DFT results

We ran HSE12 on Mg2CuAl in P63/mmc, No. 194 and found that its density of states within about 0.2 eV of the Fermi level is 0.219 states/eV per atom.
When La2Pd4Al3Si in P-4m2 (+0.8% biaxial strain in the (100) plane) is calculated with rMS-RPBEl (remark: doubtful), the density of states within about 0.2 eV of the Fermi level is 0.622 states/eV per atom.
When Mo4IrCoSi2 in P-4m2, No. 115 is calculated with DFT-r2SCAN, the density of states within about 0.2 eV of the Fermi level is 0.527 states/eV per atom, the spin polarisation near the Fermi level is 64.78 %, the largest spin moment on one atom is 1.464 μB and the orbital moment of the most magnetic element is 0.031 μB.
We ran GAM on Ta5WV4 in P4/mmm, No. 123 and found that its density of states within about 0.2 eV of the Fermi level is 1.500 states/eV per atom.
We ran r²SCAN+SOC on CaInSn4 in Immm, No. 71 and found that its density of states within about 0.2 eV of the Fermi level is 0.435 states/eV per atom.
We ran DFT-r2SCAN on Sc3PtCu2Al3 in P-62m, No. 189 and found that its density of states within about 0.2 eV of the Fermi level is 0.506 states/eV per atom.
When TiPt3Li2 in Cmmm, No. 65 is calculated with DFT-HSE06, the density of states within about 0.2 eV of the Fermi level is 0.253 states/eV per atom.
We ran DFT-HSE06 on La2Pd4GaAl3 in P-4m2 (-3.6% uniaxial strain along [001]) (remark: doubtful) and found that its density of states within about 0.2 eV of the Fermi level is 0.458 states/eV per atom and its energy relative to the unstrained cell is 6.668 meV/atom.